DFT results

compound & space group & method & remark & result \\
\hline
Ga$_{2}$Al$_{5}$As$_{5}$Sb$_{2}$ & R3m, no. 160 & PET-OMAD-S (machine-learned potential) & without LO-TO splitting & ω$_{max}$(Γ) 366 1/cm \\
PdHfO$_{3}$ & R-3, no. 148 & r2SCAN & - & density of electronic states g(E) within roughly 0.2 eV on either side of the Fermi level 1.104 states/eV per atom \\